Cs$_2$GeF$_2$Br$_2$Cl$_2$ (space group No. 69) | r2SCAN+rVV10 (remark: doubtful: it includes the strain energy of another functional's geometry) | energy of mixing from Cs2GeF2Cl4 and Cs2GeF2Br4 in the I4/mmm structure 0.969 meV/atom
Cs2GeF2BrCl3 (space group Fmm2) | AM05 (remark: doubtful: it includes the strain energy of another functional's geometry) | energy of mixing from Cs2GeF2Cl4 and Cs2GeF2Br4 in the I4/mmm structure 1.832 meV/atom